SnFe2BaO6 (#123); DFT-PBE; density: 6.495 g/cm³; mean distance to the nearest neighbour: 2.091 Å; lattice constant a: 3.913 Å; lattice constant c: 7.744 Å; mean distance from the Ba site to its 12 nearest neighbours: 2.816 Å
SnGeHf2O8 (#35); DFT-PBE; density: 7.799 g/cm³; mean distance to the nearest neighbour: 2.002 Å; lattice constant a: 6.735 Å; lattice constant b: 6.744 Å; lattice constant c: 6.341 Å; mean distance from the Hf site to its 6 nearest neighbours: 2.099 Å
K3IBr2 (#164); DFT-PBE; density: 2.766 g/cm³; mean distance to the nearest neighbour: 3.407 Å; lattice constant a: 4.849 Å; lattice constant c: 11.91 Å; mean distance from the K site to its 6 nearest neighbours: 3.433 Å
CaBaF4 (#166); DFT-PBEsol; density: 4.261 g/cm³; mean distance to the nearest neighbour: 2.411 Å; lattice constant a: 4.136 Å; mean distance from the Ca site to its 8 nearest neighbours: 2.435 Å
EuH2 (#225); DFT-PBEsol; density: 6.241 g/cm³; mean distance to the nearest neighbour: 2.370 Å; lattice constant a: 5.472 Å; shortest distance from Eu to another atom: 2.370 Å
NiPdSi2 (#26); DFT-PBEsol; density: 6.977 g/cm³; mean distance to the nearest neighbour: 2.327 Å; lattice constant a: 3.347 Å; lattice constant b: 5.847 Å; lattice constant c: 5.383 Å; mean distance from the Pd site to its 6 nearest neighbours: 2.496 Å
Sc2O3 (#167); DFT-PBEsol; density: 3.957 g/cm³; mean distance to the nearest neighbour: 2.060 Å; lattice constant a: 5.322 Å; lattice constant c: 14.15 Å; mean distance from the Sc site to its 6 nearest neighbours: 2.123 Å; vs expt.: Sc2O3 (Ia-3): density 3.9 g/cm³
CoBC (#187); DFT-PBE; density: 5.819 g/cm³; mean distance to the nearest neighbour: 1.851 Å; lattice constant a: 2.734 Å; lattice constant c: 3.603 Å; mean distance from the Co site to its 18 nearest neighbours: 2.508 Å
NaLiI6O16 (P-4), -0.8% biaxial strain in the (100) plane; DFT-PBE (remark: doubtful: the cells may differ in a second way, such as a distortion that only some of them made, so their differences needn't come from the stated change); density: 4.391 g/cm³; mean distance to the nearest neighbour: 1.888 Å; shortest distance from Li to its first shell of neighbours: 2.173 Å; longest distance from Li to its first shell of neighbours: 2.196 Å; strain normal to the (100) plane: 1.979 %
Ga2In2P3Sb (#156); rev-vdW-DF2; density: 4.773 g/cm³; mean distance to the nearest neighbour: 2.507 Å; lattice constant a: 4.122 Å; lattice constant c: 13.80 Å; mean distance from the P site to its 4 nearest neighbours: 2.499 Å
Zn3Ag3AsP2 (P-6); DFT-PBEsol; density: 7.247 g/cm³; mean distance to the nearest neighbour: 2.570 Å; lattice constant a: 6.801 Å; lattice constant c: 3.756 Å; mean distance from the Zn site to its 15 nearest neighbours: 3.102 Å
Al3InSe6 (#8); DFT-r2SCAN; density: 4.682 g/cm³; mean distance to the nearest neighbour: 2.436 Å; lattice constant a: 16.85 Å; lattice constant b: 3.865 Å; lattice constant c: 7.453 Å; β of the conventional cell: 102.0 °
Ga2NP (#156); DFT-PBE; density: 4.747 g/cm³; mean distance to the nearest neighbour: 2.089 Å; lattice constant a: 3.553 Å; lattice constant c: 5.902 Å; mean distance from the Ga site to its first shell of neighbours: 2.088 Å
Hf3SrBa2O9 (#123); DFT-PBEsol; density: 8.156 g/cm³; mean distance to the nearest neighbour: 2.231 Å; lattice constant a: 4.135 Å; lattice constant c: 12.40 Å; mean distance from the Hf site to its 6 nearest neighbours: 2.068 Å
ScYO3 (#25); DFT-PBE; density: 4.232 g/cm³; mean distance to the nearest neighbour: 2.157 Å; lattice constant a: 3.507 Å; lattice constant b: 3.810 Å; lattice constant c: 5.340 Å; mean distance from the Y site to its 6 nearest neighbours: 2.302 Å; vs expt.: ScYO3 (perovskite, Pnma): density 4.931 g/cm³ (from unit-cell volume)
WMoTe4 (#164); rev-vdW-DF2; density: 8.527 g/cm³; mean distance to the nearest neighbour: 2.741 Å; lattice constant a: 3.549 Å; lattice constant c: 28.21 Å; mean distance from the Te site to its 3 nearest neighbours: 2.741 Å